Cl-covered Ge(001)-2×1, neutral N atom on Ge's site, 1.28 nm² cell by rev-vdW-DF2//r2SCAN+rVV10 (remark: r2SCAN+rVV10 missed its lab check) => ΔE(9→top), negative when favorable 0.69 eV, E_seg, 9th → 3rd layer, under a dimer row (negative if favorable) -0.42 eV, energy change on moving the atom from the ninth to the fourth layer, beneath a dimer row -0.31 eV, layer-9-to-layer-6 segregation energy, negative values favour segregation -0.05 eV, E_seg (layer 9 → layer 1), with that site's Cl released as ½ Cl2(g), negative if favorable 0.33 eV
2×1 reconstructed (001) surface of 3C-SiC covered with H, neutral Ga atom on Si's site, 1.52 nm² simulation cell by r2SCAN+rVV10 (remark: this method missed its lab check; a carrier lies partly on the slab's underside) => ΔE(9→top), negative when favorable -0.70 eV, segregation energy from the ninth to the third atomic layer (between the dimer rows), negative if favourable 0.16 eV, E_seg, 9th → 3rd layer, under a dimer row (negative if favorable) -0.04 eV, E_seg (layer 9 → layer 1), with that site's H released as ½ H2(g), negative if favorable -0.83 eV
diamond(001)-(2×1):H, neutral Al atom on C's site, 1.01 nm² simulation cell by HSE06-D3(BJ)//r2SCAN+rVV10 (remark: r2SCAN+rVV10 missed its lab check; includes a rearrangement of the surface) => ΔE(9→top), negative when favorable -5.16 eV, E_seg, 9th → 3rd layer, under a dimer row (negative if favorable) -0.58 eV
clean germanium (001) surface with a 2×1 reconstruction, neutral Te atom on Ge's site, 1.28 nm² simulation cell by RPBE//r2SCAN+rVV10 (remark: r2SCAN+rVV10 missed its lab check; includes a rearrangement of the surface; may include the trapping of the dopant's carrier) => ΔE(9→top), negative when favorable -2.93 eV